DFT results

| crystal | system | theory | result |
|---|---|---|---|
| GaF<sub>3</sub>···HCOOH precursor complex on the gas-phase protolysis pathway to Ga(HCOO)F<sub>2</sub> + HF | singlet | ωB97X-D3(BJ) | H-F distance (bond that the reaction forms) 1.50 Å; H-F Mayer bond order (bond that the reaction forms) 0.17 |
| gas-phase reaction HF + Si(NH2)(OSiH3)3 → NH3 + SiF(OSiH3)3 | second reactant: a molecular model of an amino group on oxide; surface modeled: silicon oxynitride | ωB97X-D3(BJ) | H-F distance (reacting bond in the first reactant) 0.93 Å; H-F Mayer bond order (reacting bond in the first reactant) 0.97; Si-N distance (reacting bond in the second reactant) 1.70 Å; Si-N Mayer bond order (reacting bond in the second reactant) 1.31; Hirshfeld charge on the Si at the reaction site in the second reactant 0.58 e |
| transition state for the gas-phase protolysis reaction WOF<sub>4</sub> + N<sub>2</sub>H<sub>4</sub> → WO(NH<sub>2</sub>NH)F<sub>3</sub> + HF | singlet path | ωB97X-D3(BJ) | H-F distance (forming bond) 1.10 Å; H-F Mayer bond order (forming bond) 0.57 |
| gas-phase reaction CH3C(O)OH + SiF(OSiH3)3 → HF + Si(OSiH3)3(OC(O)(CH3)) | second reactant: a molecular model of a fluoride; surface modeled: silica | ωB97X-D3(BJ) | H-F distance (new bond in the first product) 0.93 Å; H-F Mayer bond order (new bond in the first product) 0.97; Si-O distance (new bond in the second product) 1.68 Å; Si-O Mayer bond order (new bond in the second product) 1.11; Hirshfeld charge on the Si at the reaction site in the second product 0.62 e |
| InF<sub>3</sub>···HI precursor complex on the gas-phase protolysis pathway to InF<sub>2</sub>I + HF | singlet | ωB97X-D3(BJ) | H-F distance (bond that the reaction forms) 2.71 Å; H-F Mayer bond order (bond that the reaction forms) 0.00 |
| proton-transfer transition state of the gas-phase ligand exchange TiF<sub>4</sub> + CH<sub>3</sub>CH(CH<sub>3</sub>)OH → Ti(CH<sub>3</sub>CH(CH<sub>3</sub>)O)F<sub>3</sub> + HF | singlet path | ωB97X-D3(BJ) | H-F distance (forming bond) 1.12 Å; H-F Mayer bond order (forming bond) 0.52 |
| intermediate in the gas-phase protonolysis reaction IrF<sub>6</sub> + HCl → IrClF<sub>5</sub> + HF | quartet, whose only reacting bonds are the old Ir-F and the new H-F | ωB97X-D3(BJ) | H-F distance (bond that the reaction forms) 1.00 Å; H-F Mayer bond order (bond that the reaction forms) 0.72 |
| transition state for the gas-phase protolysis reaction NbF<sub>5</sub> + H<sub>2</sub>O<sub>2</sub> → Nb(OOH)F<sub>4</sub> + HF | singlet path | ωB97X-D3(BJ) | H-F distance (forming bond) 1.09 Å; H-F Mayer bond order (forming bond) 0.58 |
| gas-phase complex formed between TiF<sub>4</sub> and CH<sub>3</sub>CH(CH<sub>3</sub>)OH before protolysis releases HF and leaves Ti(CH<sub>3</sub>CH(CH<sub>3</sub>)O)F<sub>3</sub> | singlet | ωB97X-D3(BJ) | H-F distance (bond that the reaction forms) 2.49 Å; H-F Mayer bond order (bond that the reaction forms) 0.00 |
| TaF<sub>5</sub>···HCOOH precursor complex on the gas-phase protolysis pathway to Ta(HCOO)F<sub>4</sub> + HF | singlet | ωB97X-D3(BJ) | H-F distance (bond that the reaction forms) 1.62 Å; H-F Mayer bond order (bond that the reaction forms) 0.10 |
| pre-reactive complex for WF<sub>6</sub> + Si(NH<sub>2</sub>)<sub>4</sub> → W(NHSi(NH<sub>2</sub>)<sub>3</sub>)F<sub>5</sub> + HF (gas phase) | singlet; second reactant: a molecular model of an amino group; surface modeled: silicon nitride | ωB97X-D3(BJ) | H-F distance (bond that the reaction forms) 2.29 Å; H-F Mayer bond order (bond that the reaction forms) 0.00 |
| TiF<sub>4</sub>···N<sub>2</sub>H<sub>4</sub> precursor complex on the gas-phase protolysis pathway to Ti(NH<sub>2</sub>NH)F<sub>3</sub> + HF | singlet | ωB97X-D3(BJ) | H-F distance (bond that the reaction forms) 2.18 Å; H-F Mayer bond order (bond that the reaction forms) 0.02 |